Task: estimate the GGA-PBE result for trigonal Zr$_2$GeSn [P3m1, #156].
Answer: computed bandgap energy 0.0 eV

Q: What does MACE-MPA-0 (machine-learned potential) give for rhombohedral Zn$_2$SnGeO$_6$ [R3, #146]?
A: The mean atomic volume is 11 Å^3/atom.

Q: What does GGA-PBE give for monoclinic tantalum niobium titanium carbide (Ta$_3$NbTi$_2$C$_6$) [C2, #5] (at 20 GPa)?
A: The computed bandgap energy is 0.0 eV.

Q: What does PBE0@PBE give for wurtzite GaN [P63mc] (+1.2% biaxial strain in the (11-20) plane)?
A: The computed bandgap energy is 3.3 eV.
As measured, unstrained GaN (wurtzite, P63mc) has a band gap of 3.44 eV (300 K).

Task: estimate the GGA-PBE result for orthorhombic HfSnSi$_2$O$_8$ [Immm, #71].
Answer: directionally averaged hole effective mass (harmonic mean) 1.641 m_e

Task: estimate the GGA-PBEsol result for Al2CuSn [P4mm].
Answer: mass density 5.670 g cm⁻³, ⟨d$_{NN}$⟩ 2.715 Å, cell length a 2.993 Å, cell length c 7.724 Å and avg. 1NN shell distance (Al site) 2.930 Å

Q: What does PET-OMAD-S+D3(BJ) (machine-learned potential) give for tetragonal magnesium tin nitride (MgSnN$_2$) [I$\bar{4}$2d, #122] (remark: without LO-TO splitting)?
A: The top zone-centre optical mode is 649 1/cm.

Task: estimate the HSE06@PBE result for trigonal lanthanum yttrium oxide (LaYO$_3$) [P3m1, #156] (remark: doubtful).
Answer: computed direct band gap 5.917 eV